Computed values

When Si–C bond cleavage by HF in the low-k organosilicate cluster model Si(OH)3-CH3 in aqueous solution (microsolvated by 6 extra waters, 1 mol/L etchant, associative route) is calculated with ωB97M-V/SMD//B3LYP-D4 (remark: this method missed its lab check), the electronic energy of the pre-reaction complex with respect to the separated reactants is -55.0 kJ/mol, the electronic energy ΔE of transition state 1 (hydrogen transfer and Si–F bond formation) referenced to the free reactants is 5.0 kJ/mol, the ΔE_elec of the intermediate (adduct) vs. separated reactants is -46.8 kJ/mol, the ΔE‡_elec (separated reactants → TS2, Si–C bond rupture, 3 × H transfer) is 100.6 kJ/mol and the E_elec(PC) rel. to isolated reactants is -148.9 kJ/mol.

When the aqueous oxidation of the Ge-Ge bond of Ge(GeH3)2(OH)-GeH3 (a cluster model of germanium) by ClO⁻ (3 further explicit waters, etchant at 1 mol/L, one-step oxidation) is calculated with ωB97M-V/SMD//B3LYP-D4 (remark: this method missed its lab check), the electronic energy of the pre-reaction complex with respect to the separated reactants is -47.0 kJ/mol, the electronic energy of the transition state relative to the separated reactants (2 Ge-O bonds form, Ge-Ge breaks and O-Cl breaks) is 19.6 kJ/mol and the E_elec(PC) rel. to isolated reactants is -410.4 kJ/mol.